DFT results

## Cu10LaSr (space group Pmmm)
DFT (r2SCAN) results
colour CIELAB (L*): 80
colour CIELAB (a*): 3
colour CIELAB (b*): 6
colour CIELAB (C*): 7

## NiNb2Si2 (space group Immm)
DFT (r2SCAN) results
colour CIELAB (L*): 75
colour CIELAB (a*): 2
colour CIELAB (b*): 0.00
colour CIELAB (C*): 2

## Al2ZnBa (space group R-3m)
DFT (r2SCAN) results
colour CIELAB (L*): 78
colour CIELAB (a*): -2
colour CIELAB (b*): 3
colour CIELAB (C*): 4

## L21 AlZrPd2
DFT (r2SCAN) results
colour CIELAB (L*): 69
colour CIELAB (a*): -4
colour CIELAB (b*): 5
colour CIELAB (C*): 6

## AlZnPtNi (space group P4mm)
DFT (r2SCAN) results
colour CIELAB (L*): 76
colour CIELAB (a*): 2
colour CIELAB (b*): 9
colour CIELAB (C*): 9

## TiNi5P (space group P4/mmm)
DFT (r2SCAN) results
colour CIELAB (L*): 82
colour CIELAB (a*): -1
colour CIELAB (b*): 0.00
colour CIELAB (C*): 1

## Ba2Ir3PtSb4 (space group P-4m2)
DFT (r2SCAN) results
colour CIELAB (L*): 71
colour CIELAB (a*): -1
colour CIELAB (b*): 7
colour CIELAB (C*): 7

## Mn5TaTi4 (space group P4/mmm)
DFT (r2SCAN) results
colour CIELAB (L*): 76
colour CIELAB (a*): 0.00
colour CIELAB (b*): -3
colour CIELAB (C*): 3